Computed values

clean Cu(111), reaction [C4H9O3P]H* + Ru(EtCp)2 → [C4H9O3P]Ru(EtCp)* + EtCpH (Ru(EtCp)2 = bis(ethylcyclopentadienyl)ruthenium) at a full inhibitor layer of butylphosphonic acid (bound by BuPO3H2 → PC4H10O3* + ½ H2; 5.4 per nm²), 1.48 nm² cell, gas at 10 Pa | transition-state theory on rev-vdW-DF2//r²SCAN+rVV10 (remark: not checked against measurements; from a constrained structure, not a true saddle; the final products' energy is unknown; with estimated vibrations) | log10 of the net rate per site in s⁻¹ at 150 °C, ignoring competing reactions: -74.4 | log10 of the net rate per site in s⁻¹ at 250 °C, ignoring competing reactions: -60.3 | log10 of the net rate per site in s⁻¹ at 350 °C, ignoring competing reactions: -50.7